Q: What does r2SCAN give for Hf<sub>5</sub>Mn<sub>4</sub>Ir (space group P4/mmm, tetragonal)?
A: The formation energy per atom is -0.24 eV per atom.

Task: estimate the r²SCAN+rVV10 result for Rb<sub>3</sub>PaNp<sub>3</sub>S<sub>8</sub> (space group R-3m, rhombohedral).
Answer: formation energy per atom -1.92 eV per atom

Q: What does r2SCAN give for Mg2CdP2 (space group P3m1)?
A: The formation energy per atom is -0.56 eV per atom.

Q: What does r2SCAN give for Mn<sub>3</sub>Si<sub>2</sub>Se<sub>6</sub> (space group P-31c, trigonal)?
A: The formation energy per atom is -0.72 eV per atom.

Task: estimate the r2SCAN result for VFe<sub>2</sub>Pt<sub>2</sub> (space group C2/m, monoclinic).
Answer: formation energy per atom -0.38 eV per atom

Task: estimate the r2SCAN result for LaY<sub>5</sub>Mg<sub>6</sub> (space group Cmmm, orthorhombic).
Answer: formation energy per atom -0.11 eV per atom

Q: What does r²SCAN+rVV10 give for CuMnTe<sub>2</sub> (space group P-4m2, tetragonal)?
A: The formation energy per atom is -0.26 eV per atom.

Q: What does r2SCAN give for Mg3AuZn8 (space group R3m)?
A: The formation energy per atom is -0.16 eV per atom.

Task: estimate the r2SCAN result for BaPdIn<sub>4</sub> (space group Cmcm, orthorhombic).
Answer: formation energy per atom -0.56 eV per atom

Task: estimate the r2SCAN result for Mg<sub>3</sub>ZnN (space group Pm-3m, cubic).
Answer: formation energy per atom -0.38 eV per atom

Task: estimate the r2SCAN result for HfTiMoAl (space group F-43m, cubic).
Answer: formation energy per atom -0.28 eV per atom

Q: What does r²SCAN+rVV10 give for Ti<sub>3</sub>VTe<sub>6</sub> (space group R-3, rhombohedral)?
A: The formation energy per atom is -0.82 eV per atom.

Q: What does r2SCAN give for ZnGa<sub>3</sub>Al<sub>12</sub> (space group P4/mmm, tetragonal)?
A: The formation energy per atom is 0.05 eV per atom.

Task: estimate the r2SCAN result for Y<sub>3</sub>NiSn<sub>7</sub> (space group Amm2, orthorhombic).
Answer: formation energy per atom -0.53 eV per atom

Q: What does r²SCAN+rVV10 give for Ag<sub>2</sub>SbTe<sub>2</sub> (space group P-1, triclinic)?
A: The formation energy per atom is -0.01 eV per atom.

Task: estimate the r2SCAN result for MgInAlS4 (space group Imma).
Answer: formation energy per atom -1.19 eV per atom